Calculated properties

formula; symmetry; method; volumetric mass density [g/cm^3]; average nearest-neighbour interatomic distance [Å]; lattice parameter along the a axis [Å]; b [Å]; unit cell dimension c [Å]; Al–neighbour distance averaged over the 12 closest atoms [Å]
La6AlLuO2; Pmma; r2SCAN meta-GGA; 6.655; 2.741; 7.226; 5.090; 14.48; 3.583